Calculated properties

According to RPBE//r2SCAN+rVV10, the etch step (*Ge)GeF3 + HF(g) + H2O(g) → *GeH + GeF4(g) + H2O(g) (HF breaking the last Ge-Ge back bond, with H2O as the proton's relay; once the site has reacted with 2 HF) on hydrogen-terminated germanium (111) with one Ge-H bond per top-layer atom (1.25 nm² supercell) (remark: not checked against measurements; may include the relief of strain in an etched pit; other bonds change too) has an energy change on forming the adsorbed products from the separated reactants of 0.85 eV.

At the DD-PBE0 on HSE06 geometries level, the N_O–Si_Y center in cubic Y₂O₃ [#206] (charge -1, spin 1/2, on the Y site with 6 O at a mean 2.28 Å, about C1 symmetry, nucleus: Y with 6 O at 2.19 to 2.62 Å, with the most spin) (remark: hardly checked against measurements for such a metal; this charge is never the stable one; the orbital term is left out, and may be large; the isotropic part lacks core polarization) shows a ⁸⁹Y isotropic hyperfine coupling constant of -78.1 MHz and a ⁸⁹Y dipolar hyperfine coupling constant T (A∥ = A_iso + 2T) of -4.38 MHz.

According to rev-vdW-DF2, (CH₃)₂NNH₂ on Cl-precovered Rh(111) (6.0 Cl/nm²) (1.01 nm² surface supercell) (remark: this method missed its lab check on clean surfaces) has an Ead (negative = bound) of -1.52 eV and a ΔE_ads relative to the clean surface (positive = weaker adsorption) of 0.18 eV.

According to r2SCAN ΔSCF on r2SCAN+rVV10 geometries, a surface O atom (bonded to H and Hf, and to Si of the adsorbate; donating an H bond to Br; 0.1 Å above the adsorbate-free surface's top heavy atom) beside reacted SiBr4 (split into Br3Si (on Hf and O) and Br (on Hf)) on hydroxylated m-HfO₂(-111) slab with 2.3 singly coordinated and 2.3 bridge-bonded OH groups per nm² of surface (adsorbate coverage of 0.76 per nm²) (remark: its lab check passed, but had no case like this; other products may be lower) has an EB(O 1s) (adsorbate-free surface E_vac = 0, calibrated to one experimental line) of 537.65 eV, an O 1s CLS relative to the substrate component of 2.44 eV, an O 1s XPS shift due to initial-state effects, measured from the substrate's own peak of 1.48 eV and a final-state contribution to the O 1s core-level shift relative to the substrate peak of 0.96 eV.

At the HSE06 on r2SCAN geometries level, an O atom (bonded to 2 In and 1 Ga at 1.94 to 2.12 Å) in In-Ga-Zn oxide (amorphous, 3:1:1 metal atomic ratio) (pristine, quenched model 7) (remark: such values missed their lab check; a learned potential made the glass) shows a C_Q (e²qQ/h) of ¹⁷O of 4.16 MHz.

At the r2SCAN+rVV10//rev-vdW-DF2 level, the reaction Zr(CH3NCH2)(N(CH3)2)* → Zr(N(CH3)2)* + CH3NCH2* on Al-terminated D023-ZrAl3(110) (remark: the same calculation in rev-vdW-DF2 missed its lab check) shows an activation energy from the adsorbed reactant of 1.62 eV.

According to r2SCAN+rVV10, the reaction Si-O + NH3 → Si-NH2 + H-O of one molecule with one Si-O bond in amorphous phase of La₂Si₂O₇ (at a representative 1.71 Å Si–O bond, with the attacked Si coordinated by 4 O, and the leaving O by 2 Si and 1 La at 88° and 127° to that bond) (remark: barely checked against measurements; a learned potential made the glass; other bonds change too; probably about 0.2 eV too low, to judge by coupled cluster on molecules; the search is unsure in glasses with a metal; the highest of 2 saddles; includes the molecule's move from another atom, where it may react more easily; a higher saddle may lie on the way) has a transition-state energy above the molecule's lowest state beside the bond of 1.50 eV.

At the r2SCAN+rVV10 level, polar orthorhombic (Pca21) HfO2 with Se on 3.12% of the anion sites (stress-free, Hf32O62Se2 cell) shows a volume per cation site of 33.82 Å^3 and an avg. polar displacement of anions vs. ideal fluorite lattice sites of 0.335 Å.

At the PW6B95-D3(BJ)//ωB97X-D3(BJ) level, the gas-phase silylation Cu(dmap)2 + SiHCl3 → Cu(SiCl3)(dmap) + Hdmap (Hdmap: 1-dimethylamino-2-propanol, dmap: 1-dimethylamino-2-propoxide) (remark: not checked against measurements) shows a relative enthalpy of the transition state at 298 K, doublet path, step 2/2, versus separated reactants of 11.8 kJ/mol.

At the r²SCAN level, cleavage through a sheet of Ag on Mo sites in the (100) plane of Mo [#229] (Γ_Ag = 2.52 nm⁻² (1 per 4 primitive 2D cells), cell charge q = 0, cleaved between atomic planes spaced by 1.58 Å) (remark: r2SCAN probably overstates the clean faces' magnetism) shows a rigid decohesion energy at an opening of 0.25 Å of 0.352 J/m2, a rigid decohesion energy at an opening of 0.45 Å of 0.967 J/m2, a rigid decohesion energy at an opening of 0.65 Å of 1.692 J/m2, a rigid decohesion energy at an opening of 0.9 Å of 2.585 J/m2, a rigid decohesion energy at an opening of 1.4 Å of 4.050 J/m2 and a rigid decohesion energy at an opening of 2.2 Å of 5.367 J/m2.

At the HSE level, a Cu_Ti center in rutile TiO₂ [#136] (net spin moment: 3 μB for charge 0, 2 μB for charge -1) (remark: the same atoms are lower as another defect; depends on the cell's size; the host also self-traps holes; such energies were too low in their lab check) shows a vertical valence-band-to-defect transition energy, initial charge 0 of 1.56 eV.

At the PBEsol on HSE06 geometries level, the Sn_Si–Niᵢ center in diamond cubic Si [#227] (charge +1, spin 1/2, about Cs symmetry, nucleus: Si with 1 Ni at 2.26 Å and 4 Si at 2.34 to 2.47 Å, 2.26 Å from the atom with the most spin) (remark: sensitive to the k-mesh) shows a site spin magnetisation (Voronoi-cell integration) of 0.038 electrons.

At the LAK on r2SCAN geometries level, an In atom (bonded to 6 O; 3.83 Å from the defect) at an O vacancy (charge +2; the missing O was bonded to 3 In and 1 Zn; nearest metals Zn at 1.3 Å, In at 2.3 Å, In at 2.4 Å, In at 2.9 Å and Zn at 3.2 Å) in amorphous InZnO_x (In/Zn = 5/1) (remark: such values missed their lab check, which had only other elements; a learned potential made the glass; includes a lasting rearrangement of the glass) shows a ¹¹⁵In quadrupole coupling C_Q (eQV_zz/h) of 164 MHz.

According to HSE06 ΔSCF, an N atom (bonded to 3 Ga at 1.87 to 2.02 Å and 1 Al at 1.91 Å; 3.2 Å from the defect's centre; 1.0 Å into the Al0.25Ga0.75N from the interface at the Ga face (0001) of GaN) at an N vacancy (charge +3; 1.0 Å into the Al0.25Ga0.75N from the interface at the Ga face (0001) of GaN) in a stack of Al₀.₂₅Ga₀.₇₅N grown pseudomorphically on GaN(0001) (remark: atoms' shifts narrowly missed their lab check; one small model of the interface; the alloy is an ordered stand-in) has a N 1s core-level shift relative to the same atom in the defect-free structure of 1.31 eV.

According to r2SCAN+rVV10, a (0001)-cut slab of B4 (wurtzite, P63mc) AlN with 6 cationic layers and vacuum on both sides (2×2 cell (33 Å²), adsorbed ion pairs at 3 per cell, F⁻ on the positive face, H⁺ on the negative face) (remark: not checked against measurements; the bare film is only metastable) has a total-energy change per pair of compensating surface charges, relative to the bare film, with HF consumed (negative if favored) of -5.505 eV.

At the RPBE//r2SCAN+rVV10 level, the ligand transfer F* + AlCl(CH3)2 → Cl* + AlF(CH3)2, which hands Cl to a top La atom (originally bonded to 9 F; already with 2 Cl in place of as many F) on (0001) surface of LaF₃ (surface unit cell of 1.33 nm²) (remark: not checked against measurements) shows a reactant adsorption energy before reaction (negative means binding) of -0.53 eV, a ΔE_rxn (separated reactants → separated products) of -0.11 eV, an energy of the adsorbed product state with respect to the separated reactants of -0.76 eV and a reaction energy of the product desorption step of 0.65 eV.

At the DD-PBE0 on HSE06 geometries level, the Zn_Ga–V_P center in zinc blende GaP [#216] (charge +1, spin 1/2, about C3v symmetry, nucleus: Ga with 3 P at 2.32 Å, with the most spin, mean of 3 alike) (remark: this charge is never the stable one) shows a site spin magnetisation (Voronoi-cell integration) of 0.201 electrons.

At the r2SCAN on HSE06 geometries level, a Rh_Si center in 4H-SiC (4H polytype, charge -2, spin 3/2, on the hexagonal site of Si, about C3v symmetry, nucleus: C with 3 Si at 1.82 Å and 1 Rh at 2.09 Å, 2.09 Å from the atom with the most spin) shows a site spin magnetisation (Voronoi-cell integration) of 0.172 electrons.

According to B3LYP-D4/C-PCM, the third intermediate in the aqueous cleavage of the Si-N bond of SiF3-NHCH3 (a cluster model of SiCN) by water (helped by H3PO4) (3 further explicit waters, etchant at 1 mol/L, associative path; at this point: adduct) has a Si–N distance to the leaving group of 1.922 Å.

At the r2SCAN+rVV10 with HSE06 band edges level, a Mn_Mg center in ordered Mg₀.₇₅Cd₀.₂₅Te [#215] (atomically ordered alloy, growth limit most favourable to defect formation, manganese and magnesium chemical potentials of -1.17 and -1.96 eV, respectively, measured from the elements) (remark: not converged with the cell's size; not checked against measurements) shows a ΔEf(q = +1) with the Fermi energy at the VBM of 0.03 eV.

At the r²SCAN level, the Al_Si–Ga_Si center in α-quartz SiO₂ [#154] (charge-state-specific ground-state geometry) (remark: the pair may not be bound; not checked against measurements) shows a charge-state -2 relaxation volume, Fermi level pinned to the valence band edge of 15.5 Å^3, a relaxation volume in charge state -2 with the Fermi level at the conduction band minimum of -14.4 Å^3, a sensitivity of the defect formation energy to biaxial tensile strain in the (001) plane, charge state -2, electron chemical potential at the VBM of -81 meV/%, a dE_f/dε for uniaxial stress ∥ [100] (ε > 0 in tension, q = -2, EF = E_VBM, min. over orientations) of -47 meV/% and a maximum strain derivative of the defect formation energy over orientations, uniaxial tension along [100], charge state -2, Fermi level at the VBM of -24 meV/%.

According to RPBE on rescaled r2SCAN geometries, a free-standing 2.53 nm diameter [100] nanowire of Al3Sc [Pm-3m] (120 atoms per repeat, as Al90Sc30) has a density of states at the Fermi level of 0.364 states/(eV atom).

At the r²SCAN level, an excess carbon atom in a-W₃₆Si₁₄N₅₀ (results from individual cells averaged) (remark: not checked against measurements; a cell of the glass isn't fully settled; the settled glass's own saddles weren't calculated, which makes the barrier unsure; a most stable site has a host atom moved to another place, and a lower one may have been missed; the glass itself settled at a site, which makes this unsure; the glass itself settled at a saddle, which makes this unsure; leaves out a cell with no converged saddle; a learned potential made the glass) shows a zero-point vibrational correction to Ea for diffusion of -0.02 eV.

At the r²SCAN level, S on P's site next to interstitial H in zinc-blende InP [F-43m] (charge 0, atom: In with 3 P at 2.55 Å and 1 S at 2.58 Å, 2.6 Å from the defect) shows a ground-state q_Bader(In) of 0.89 e and an In Bader charge variation ΔQ with respect to the perfect lattice of 0.07 e.